Calculated properties

| crystal | system | functional | remark | result |
|---|---|---|---|---|
| HBr on clean InAs(110) | molecularly adsorbed at 0.64 per nm² | r2SCAN+rVV10 | at best metastable, as a reacted form is lower in r2SCAN+rVV10 | distortion energy of the surface on adsorption 0.02 eV; deformation energy of the adsorbate 0.00 eV; interaction energy between the distorted adsorbate and distorted surface -0.41 eV; nonlocal dispersion contribution to the adsorption energy -0.14 eV; change in zero-point vibrational energy on adsorption 0.03 eV; highest harmonic wavenumber of the adsorbate 2556 cm⁻¹ |
| SiH2Cl2 adsorbed on Pt(111)-(2×2)-O with 0.25 ML O in fcc hollows | molecularly adsorbed at 0.94 per nm² | r2SCAN+rVV10 | at best metastable, as a reacted form is lower in r2SCAN+rVV10 | distortion energy of the surface on adsorption 0.03 eV; deformation energy of the adsorbate 0.06 eV; interaction energy between the distorted adsorbate and distorted surface -0.82 eV; nonlocal dispersion contribution to the adsorption energy -0.39 eV; change in zero-point vibrational energy on adsorption -0.02 eV; highest harmonic wavenumber of the adsorbate 2265 cm⁻¹ |
| F2 on amorphous HfO2 bearing 6.7 nm⁻² F | molecularly adsorbed at 0.84 per nm² | r2SCAN+rVV10 | partly dissociated, with a bond stretched by over 18%; one small patch, and a learned potential made the glass; the surface is metastable, as it has a lower form; at best metastable, as a reacted form is lower in r2SCAN+rVV10 | distortion energy of the surface on adsorption 0.30 eV; deformation energy of the adsorbate 0.77 eV; interaction energy between the distorted adsorbate and distorted surface -1.57 eV; nonlocal dispersion contribution to the adsorption energy -0.14 eV; change in zero-point vibrational energy on adsorption 0.03 eV; highest harmonic wavenumber of the adsorbate 487 cm⁻¹ |
| GaN(10-10) with one NH2 on each top Ga and one H on each top N, with adsorbed MoO2Cl2 | molecularly adsorbed at 1.01 per nm² | r2SCAN+rVV10 | - | distortion energy of the surface on adsorption 1.02 eV; deformation energy of the adsorbate 1.53 eV; interaction energy between the distorted adsorbate and distorted surface -4.29 eV; nonlocal dispersion contribution to the adsorption energy -0.44 eV; change in zero-point vibrational energy on adsorption 0.02 eV; highest harmonic wavenumber of the adsorbate 997 cm⁻¹ |
| AlMe2(OiPr) adsorbed on amorphous Al2O3 with 7.2 F per nm² | molecularly adsorbed at 0.90 per nm² | r2SCAN+rVV10 | one small patch, and a learned potential made the glass; the surface is metastable, as it has a lower form; a bond of the surface opens | distortion energy of the surface on adsorption 1.61 eV; deformation energy of the adsorbate 1.07 eV; interaction energy between the distorted adsorbate and distorted surface -5.48 eV; nonlocal dispersion contribution to the adsorption energy -0.44 eV |
| NF3 on C-type (bixbyite) In2O3(111) after fluorination to 3.4 bridging F per square nanometre | molecularly adsorbed at 0.56 per nm² | r2SCAN+rVV10 | at best metastable, as a reacted form is lower in r2SCAN+rVV10 | distortion energy of the surface on adsorption 0.01 eV; deformation energy of the adsorbate 0.02 eV; interaction energy between the distorted adsorbate and distorted surface -0.47 eV; nonlocal dispersion contribution to the adsorption energy -0.21 eV; change in zero-point vibrational energy on adsorption 0.03 eV; highest harmonic wavenumber of the adsorbate 1071 cm⁻¹ |
| MoF6 on hydroxyl-covered β-Ga2O3(010), terminal OH density 5.8 nm⁻², bridging OH density 5.8 nm⁻² | molecularly adsorbed at 0.73 per nm² | r2SCAN+rVV10 | at best metastable, as a reacted form is lower in r2SCAN+rVV10; a bond of the surface opens | distortion energy of the surface on adsorption 3.33 eV; deformation energy of the adsorbate 3.45 eV; interaction energy between the distorted adsorbate and distorted surface -8.32 eV; nonlocal dispersion contribution to the adsorption energy -0.57 eV |
| SiMe4 adsorbed on bare InP(110) | molecularly adsorbed at 0.68 per nm² | r2SCAN+rVV10 | - | distortion energy of the surface on adsorption 0.02 eV; deformation energy of the adsorbate 0.04 eV; interaction energy between the distorted adsorbate and distorted surface -0.61 eV; nonlocal dispersion contribution to the adsorption energy -0.31 eV |
| SiMe2(NMe2)2 adsorbed on bare wurtzite ZnO(10-10) | molecularly adsorbed at 0.75 per nm² | r2SCAN+rVV10 | - | distortion energy of the surface on adsorption 0.54 eV; deformation energy of the adsorbate 0.66 eV; interaction energy between the distorted adsorbate and distorted surface -3.35 eV; nonlocal dispersion contribution to the adsorption energy -0.70 eV |
| AlN(10-10) with one NH2 on each top Al and one H on each top N, with adsorbed MoO2Cl2 | molecularly adsorbed at 1.08 per nm² | r2SCAN+rVV10 | - | distortion energy of the surface on adsorption 1.10 eV; deformation energy of the adsorbate 1.52 eV; interaction energy between the distorted adsorbate and distorted surface -4.25 eV; nonlocal dispersion contribution to the adsorption energy -0.43 eV; change in zero-point vibrational energy on adsorption 0.02 eV; highest harmonic wavenumber of the adsorbate 998 cm⁻¹ |
| atomic N adsorbed on amorphous Si2N2O with 1.7 NH2, 3.4 OH and 3.4 NH per nm² | areal density of adsorbates: 0.85 nm⁻² | r2SCAN+rVV10 | one small patch, and a learned potential made the glass; the surface is metastable, as it has a lower form; a bond of the surface opens | distortion energy of the surface on adsorption 2.41 eV; interaction energy between the distorted adsorbate and distorted surface -5.14 eV; nonlocal dispersion contribution to the adsorption energy -0.12 eV; change in zero-point vibrational energy on adsorption 0.11 eV; highest harmonic wavenumber of the adsorbate 1176 cm⁻¹ |
| C2H4 adsorbed on F-terminated Si(100)-(2×1) with one F per dimer atom | molecularly adsorbed at 0.85 per nm² | r2SCAN+rVV10 | at best metastable, as a reacted form is lower in r2SCAN+rVV10 | distortion energy of the surface on adsorption 0.03 eV; deformation energy of the adsorbate 0.00 eV; interaction energy between the distorted adsorbate and distorted surface -0.25 eV; nonlocal dispersion contribution to the adsorption energy -0.13 eV; change in zero-point vibrational energy on adsorption 0.04 eV; highest harmonic wavenumber of the adsorbate 3231 cm⁻¹ |
| BCl3 adsorbed on α-cristobalite SiO2(101) with 4.9 OCH3 per nm² | coverage 0.61 per nm², intact | r2SCAN+rVV10 | distant slab atoms move, so it may depend on the cell's size; at best metastable, as a reacted form is lower in r2SCAN+rVV10 | distortion energy of the surface on adsorption 0.54 eV; deformation energy of the adsorbate 1.17 eV; interaction energy between the distorted adsorbate and distorted surface -2.33 eV; nonlocal dispersion contribution to the adsorption energy -0.37 eV; change in zero-point vibrational energy on adsorption 0.03 eV; highest harmonic wavenumber of the adsorbate 865 cm⁻¹ |
| ethyl mercaptan adsorbed on a bare ZrN(100) surface | molecularly adsorbed at 0.73 per nm² | r2SCAN+rVV10 | - | distortion energy of the surface on adsorption 0.04 eV; deformation energy of the adsorbate 0.04 eV; interaction energy between the distorted adsorbate and distorted surface -1.04 eV; nonlocal dispersion contribution to the adsorption energy -0.34 eV |
| SiF4 adsorbate on the (110) face of fluorinated rutile SnO2, 4.7 terminal F/nm² and 4.7 bridging F/nm² | molecularly adsorbed at 0.78 per nm² | r2SCAN+rVV10 | - | distortion energy of the surface on adsorption 0.01 eV; deformation energy of the adsorbate 0.02 eV; interaction energy between the distorted adsorbate and distorted surface -0.43 eV; nonlocal dispersion contribution to the adsorption energy -0.20 eV; change in zero-point vibrational energy on adsorption 0.02 eV; highest harmonic wavenumber of the adsorbate 1038 cm⁻¹ |
| GaEt3 adsorbed on bare GaAs(110) | coverage 0.74 per nm², intact | r2SCAN+rVV10 | at best metastable, as a reacted form is lower in r2SCAN+rVV10 | distortion energy of the surface on adsorption 0.24 eV; deformation energy of the adsorbate 0.56 eV; interaction energy between the distorted adsorbate and distorted surface -2.09 eV; nonlocal dispersion contribution to the adsorption energy -0.55 eV |
| W(NtBu)2(NMe2)2 adsorbed on a free monolayer of MoS2, with one top S in 16 missing | molecularly adsorbed at 0.72 per nm² | r2SCAN+rVV10 | the gap nearly closes, so it's sensitive to the cell and method | distortion energy of the surface on adsorption 0.00 eV; deformation energy of the adsorbate 0.01 eV; interaction energy between the distorted adsorbate and distorted surface -0.88 eV; nonlocal dispersion contribution to the adsorption energy -0.74 eV |
| pyridine adsorbed on fluorinated hexagonal La2O3(0001), with 15.0 F per nm² | molecularly adsorbed at 0.83 per nm² | r2SCAN+rVV10 | one of several forms of this termination; the surface is metastable, as it has a lower form | distortion energy of the surface on adsorption 0.11 eV; deformation energy of the adsorbate 0.02 eV; interaction energy between the distorted adsorbate and distorted surface -1.18 eV; nonlocal dispersion contribution to the adsorption energy -0.23 eV |
| GaMe3 adsorbed on diamond(111), with one H on each top C atom | molecularly adsorbed at 1.14 per nm² | r2SCAN+rVV10 | - | distortion energy of the surface on adsorption 0.00 eV; deformation energy of the adsorbate 0.02 eV; interaction energy between the distorted adsorbate and distorted surface -0.48 eV; nonlocal dispersion contribution to the adsorption energy -0.33 eV |
| WCl5 on an otherwise clean Al(111) surface | molecularly adsorbed at 0.91 per nm² | r2SCAN+rVV10 | - | distortion energy of the surface on adsorption 0.60 eV; deformation energy of the adsorbate 3.33 eV; interaction energy between the distorted adsorbate and distorted surface -6.83 eV; nonlocal dispersion contribution to the adsorption energy -0.55 eV; change in zero-point vibrational energy on adsorption 0.01 eV; highest harmonic wavenumber of the adsorbate 350 cm⁻¹ |
| pyridine adsorbed on β-Si3N4(0001) with 6.0 Si-H and 6.0 NH per nm² | coverage 0.67 per nm², intact | r2SCAN+rVV10 | - | distortion energy of the surface on adsorption 0.01 eV; deformation energy of the adsorbate 0.00 eV; interaction energy between the distorted adsorbate and distorted surface -0.50 eV; nonlocal dispersion contribution to the adsorption energy -0.26 eV |
| OH/r-GeO2(110) (clean) | molecularly adsorbed at 0.93 per nm² | r2SCAN+rVV10 | a self-trapped state could be lower; the gap nearly closes, so it's sensitive to the cell and method | distortion energy of the surface on adsorption 1.32 eV; deformation energy of the adsorbate 0.00 eV; interaction energy between the distorted adsorbate and distorted surface -2.71 eV; nonlocal dispersion contribution to the adsorption energy -0.14 eV; change in zero-point vibrational energy on adsorption 0.14 eV; highest harmonic wavenumber of the adsorbate 3641 cm⁻¹ |
| RuO4 on clean MgO(100) | molecularly adsorbed at 0.71 per nm² | r2SCAN+rVV10 | the gap nearly closes, so it's sensitive to the cell and method | distortion energy of the surface on adsorption 0.09 eV; deformation energy of the adsorbate 0.25 eV; interaction energy between the distorted adsorbate and distorted surface -1.38 eV; nonlocal dispersion contribution to the adsorption energy -0.31 eV; change in zero-point vibrational energy on adsorption 0.01 eV; highest harmonic wavenumber of the adsorbate 955 cm⁻¹ |
| EtOH adsorbed on zinc-blende ZnS(110), with one H2S for each top Zn, a third of them split into SH and H | coverage 0.82 per nm², intact | r2SCAN+rVV10 | - | distortion energy of the surface on adsorption 0.17 eV; deformation energy of the adsorbate 0.02 eV; interaction energy between the distorted adsorbate and distorted surface -0.77 eV; nonlocal dispersion contribution to the adsorption energy -0.18 eV |
| InMe3 adsorbed on bare Au(111) | coverage 0.86 per nm², intact | r2SCAN+rVV10 | the real surface's reconstruction is left out; at best metastable, as a reacted form is lower in r2SCAN+rVV10 | distortion energy of the surface on adsorption 0.01 eV; deformation energy of the adsorbate 0.32 eV; interaction energy between the distorted adsorbate and distorted surface -1.44 eV; nonlocal dispersion contribution to the adsorption energy -0.58 eV |
| pentakis(dimethylamino)tantalum (PDMAT) adsorbed on the bare Pd(111) surface | molecularly adsorbed at 0.95 per nm² | r2SCAN+rVV10 | partly dissociated, with a bond stretched by over 18% | distortion energy of the surface on adsorption 0.34 eV; deformation energy of the adsorbate 3.38 eV; interaction energy between the distorted adsorbate and distorted surface -5.63 eV; nonlocal dispersion contribution to the adsorption energy -1.56 eV |
| SF6 on Si0.5Ge0.5(100) whose Si–Ge dimers carry OH on Si and H on Ge, alternating sides along the row | molecularly adsorbed at 0.82 per nm² | r2SCAN+rVV10 | one random arrangement of the alloy; at best metastable, as a reacted form is lower in r2SCAN+rVV10 | distortion energy of the surface on adsorption 0.01 eV; deformation energy of the adsorbate 0.01 eV; interaction energy between the distorted adsorbate and distorted surface -0.29 eV; nonlocal dispersion contribution to the adsorption energy -0.20 eV |
| O3 on amorphous Ta2O5 with 4.7 OH/nm² | molecularly adsorbed at 0.79 per nm² | r2SCAN+rVV10 | the gap nearly closes, so it's sensitive to the cell and method; one small patch, and a learned potential made the glass; the surface is metastable, as it has a lower form | distortion energy of the surface on adsorption 0.03 eV; deformation energy of the adsorbate 0.01 eV; interaction energy between the distorted adsorbate and distorted surface -0.52 eV; nonlocal dispersion contribution to the adsorption energy -0.17 eV; change in zero-point vibrational energy on adsorption 0.04 eV; highest harmonic wavenumber of the adsorbate 1176 cm⁻¹ |
| SiMe3(NMe2) adsorbed on bare Nb(110) | coverage 0.81 per nm², intact | r2SCAN+rVV10 | - | distortion energy of the surface on adsorption 0.28 eV; deformation energy of the adsorbate 0.30 eV; interaction energy between the distorted adsorbate and distorted surface -1.73 eV; nonlocal dispersion contribution to the adsorption energy -0.63 eV |
| ruthenocene adsorbed on clean NiO(100) | molecularly adsorbed at 0.73 per nm² | r2SCAN+rVV10 | no Hubbard U | distortion energy of the surface on adsorption 0.05 eV; deformation energy of the adsorbate 0.01 eV; interaction energy between the distorted adsorbate and distorted surface -0.88 eV; nonlocal dispersion contribution to the adsorption energy -0.48 eV |
| clean monoclinic WO3(001) substrate after O3 adsorption | molecularly adsorbed at 0.92 per nm² | r2SCAN+rVV10 | - | distortion energy of the surface on adsorption 0.08 eV; deformation energy of the adsorbate 0.03 eV; interaction energy between the distorted adsorbate and distorted surface -0.80 eV; nonlocal dispersion contribution to the adsorption energy -0.23 eV; change in zero-point vibrational energy on adsorption 0.05 eV; highest harmonic wavenumber of the adsorbate 1282 cm⁻¹ |
| Ru(EtCp)2 + clean W(110) adsorption system | molecularly adsorbed at 0.88 per nm² | r2SCAN+rVV10 | partly dissociated, with a bond stretched by over 18% | distortion energy of the surface on adsorption 0.37 eV |